DFT results

r²SCAN run on trigonal Ni3Pt8Be in P-3m1, No. 164 finished: shear elastic modulus = 85 GPa, Young's modulus E = 227 GPa
r²SCAN run on triclinic SrPb2NdGaTi3O12 in P1, No. 1 finished: E_f = -2.8 eV atom⁻¹